Simulation summary

1. Ru6In5Sn in Cmmm: r2SCAN density 10.91 g/cm³, mean distance to the nearest neighbour 2.755 Å, lattice constant a 4.532 Å, lattice constant b 13.60 Å, lattice constant c 6.414 Å, mean distance from the In site to its first shell of neighbours 2.878 Å
2. C15 uranium dialuminide: TM density of states within about 0.2 eV of the Fermi level 1.632 states/eV per atom, spin polarisation near the Fermi level 38.73 %, largest spin moment on one atom 2.221 μB
3. anatase-type zirconia in I4_1/amd: r2SCAN formation energy -3.7 eV per atom [experimental value: ZrO2 (phase not stated): formation enthalpy -1100 kJ/mol (293 K)]
4. titanium orthosilicate in Cmmm: mBJ mean electron effective mass 1.11 electron masses
5. Hf2MoCd in P4/mmm, on the lattice of Hf2MoIn: HSE12s density of states within about 0.2 eV of the Fermi level 0.532 states/eV per atom, mean Fermi velocity 4.647 10⁵ m/s
6. CoCuBi in F-43m: LDA density of states within about 0.2 eV of the Fermi level 0.949 states/eV per atom, mean Fermi velocity 4.330 10⁵ m/s, largest spin moment on one atom 0.000 μB
7. Cd2TaN3 in C2/m: PBEsol lowest optical phonon at the zone centre (negative if imaginary) -99.78 cm⁻¹
8. Ba2SnTe3 in C2/c, (001) plane strained biaxially by -1.5%: PBEsol (remark: doubtful: two programs disagree under PBEsol) hole mass (harmonic mean over directions) 0.810 m_e
9. Mg4Ni3In in P4/mmm: PBEsol density of states within about 0.2 eV of the Fermi level 0.456 states/eV per atom
10. Ti8Fe6IrPt in I4/mmm, ε_biax = -3% in the (110) plane, all other strains zero: r2SCAN+rVV10 calculated band gap 0.0 eV
11. RhSBr in P3m1: PBEsol+DMFT largest lasting moment of a d shell in the paramagnet 0.016 μB, largest instantaneous moment of a d shell 1.197 μB
12. Ca2ZnSb2 in C2/m: r2SCAN (remark: doubtful: the gap is so narrow that the bands may be crossed or inverted) calculated smallest direct gap 0.144 eV